Crystal & Space group & Case & Method & Remark & Result \\
\hline
a-HfO$_{2}$ (6.7 OH/nm²) & - & reaction O-H* + Hf(NMe2)4 → O-Hf(NMe2)3* + HNMe2 (Hf(NMe2)4 = tetrakis(dimethylamido)hafnium) at a full inhibitor layer of aniline (bound by aniline + OH* → C6H6N* + H2O; 4.2 per nm²), less one molecule per cell,, 1.19 nm² of surface per supercell & optB88-vdW//r²SCAN+rVV10 & not checked against measurements; a surface atom is drawn up, over an unknown barrier; one patch of a glass that a learned potential made & reaction energy with the products still adsorbed, referenced to the separated reactants -1.10 eV; reaction energy from the separated reactants to the separated products -0.46 eV \\
SiH$_{2}$Cl$_{2}$* dissociation to SiHCl$_{2}$* + H* at the (111) surface of nickel & - & - & rev-vdW-DF2 & this method missed its lab check; it probably has a faster way to split; no saddle, as the path falls straight to the products; a reactant or product has no intact minimum & highest energy on the proposed pathway, relative to the vapour-phase reactant -1.67 eV \\
gas-phase oxidative addition Rh(hfac)(CO) + SiH4 → RhH(SiH3)(hfac)(CO) & - & hfac: hexafluoroacetylacetonate & r²SCAN-D4//ωB97X-D3(BJ) & the same calculation in ωB97M-V missed its lab check on transition metals' reaction enthalpies & reaction enthalpy ΔH$_{r}$ (298 K) -186.5 kJ/mol \\
bare Ir(111) & - & Cl atom (in ClMoO2; bonded to Mo) of the adsorbed product of the step MoO2Cl2 → MoO2Cl* + Cl*, coverage 0.98 per nm² & r²SCAN+rVV10 & the product may have lower forms & chlorine–molybdenum bond length 2.26 Å; vertical position with respect to the top non-H surface atom prior to adsorption 3.9 Å \\
gas-phase reaction Si(NH2)(NMe2)3 → Si(NMe2)3 + NH2 & - & - & PBE0-D3(BJ) & not checked against measurements & bond strength as the dissociation enthalpy at T = 298 K 444.7 kJ/mol; ΔS$_{rxn}$ at 298 K and 1 bar 178 J/(mol K) \\
wurtzite-structure AlN containing 8.33 at.% magnesium and 8.33 at.% hafnium relative to total cations & - & (0001) epitaxial film, -2% biaxial strain, alloy modeled by one Al$_{40}$Mg$_{4}$Hf$_{4}$N$_{48}$ SQS & r²SCAN+rVV10 & not checked against measurements & lattice constant a 3.108 Å; c-axis length 5.071 Å \\
amorphous In-Ga oxide (In:Ga = 1:2) & - & In atom (bonded to 5 O at 2.07 to 2.18 Å), defect-free, quenched sample 1 & HSE06 on r²SCAN geometries & such values missed their lab check, which had only other elements; a learned potential made the glass & ¹¹⁵In quadrupolar coupling constant C_Q -257 MHz \\
an O vacancy in amorphous InGaZnO4 of low density (5.53 g/cm³) & - & 168-atom sample no. 1 & HISS & a learned potential made the glass; not checked against measurements & E$_{CBM}$ − ε(+2/0), each charge state in its own ground-state site 0.20 eV \\
MnCl$_{2}$(s) & R-3m & etch reaction MnCl2(s) + 2 pyridine(g) → MnCl2(py)2(g) (py = pyridine) & r²SCAN+rVV10 & - & overall energy of reaction per atom etched -0.07 eV \\
Ni$_{2}$LaSi$_{2}$ & I4/mmm & r2SCAN-relaxed structure & r²SCAN with spin–orbit coupling & - & average Fermi velocity 4.98 ×10⁵ m/s \\
As substituting for one Cu atom in the first layer of the Cu(110) surface & - & - & BEEF-vdW on rescaled rev-vdW-DF2 geometries & the same calculation in rev-vdW-DF2 missed its lab check on pure metals & substitution energy of As for Cu (As referenced to gas-phase AsH$_{3}$ minus 3/2 H$_{2}$, Cu to solid Cu) -1.58 eV; seg. energy (ref. like site at depth 3.7 Å, negative favors this site) -1.18 eV \\
4H-SiC & - & pair made of a carbon vacancy and a silicon vacancy, 4H, q = -2, Si site (4 × C at 1.88–1.89 Å) + C site (4 × Si at 1.88–1.90 Å) & r2SCAN & the vacancy's electrons may be shared out unevenly & avg. Bader charge (3 Si sites, 2.4 Å from defect center) 2.13 e; avg. Bader charge (3 C sites, 2.5 Å from defect center) -2.61 e; Bader partial charge q on one carbon atom lying 3.2 Å from the defect center -2.71 e; avg. Bader charge (6 Si sites, 3.2 Å from defect center) 2.74 e; avg. Bader charge (3 Si sites, 3.8 Å from defect center) 2.74 e \\